Computed values

Q: What does DFT-PBE give for a B-for-C substitution in wurtzite silicon carbide (1-in-18 doping, with +1.5% equibiaxial strain parallel to (0001))?
A: The length of lattice vector a is 3.136 Å, the c lattice constant is 5.107 Å, the average of the 4 shortest interatomic distances from the doping site is 1.961 Å and the relative variation of the volume per atom is 0.713 %.